Simulation summary

Q: What does RPA+rSE@PBEsol//r²SCAN+rVV10 give for NH3 on a-SiO2 with 4.1 F per nm² (coverage 0.69 per nm², intact) (remark: not checked against measurements; one small patch, and a learned potential made the glass; the surface is metastable, as it has a lower form)?
A: The adsorption energy (negative if bound) is -0.59 eV.